DFT results

r2SCAN gives MgPdC (space group P42/mmc) a density of 5.57 g/cc, a formation energy with respect to competing phases of 867 meV/atom, an atomization energy per atom of 4.09 eV atom⁻¹ and an electronic density of states at the Fermi level N(E_F) of 0.53 per eV per atom.
r2SCAN+rVV10 gives ZnBe2Se3 (space group Pna21) a heat of formation of -0.89 eV atom⁻¹.
Measurements on ZnO (P63mc) find a band gap of 3.44 eV (0 K, direct). r2SCAN+rVV10 gives B4 ZnO a computed smallest valence-to-conduction band separation at the same k-point of 1.19 eV.
r2SCAN predicts that Co1 Fe3 Ge4 (space group R3) has a net spin moment of 0.00 Bohr magnetons per atom.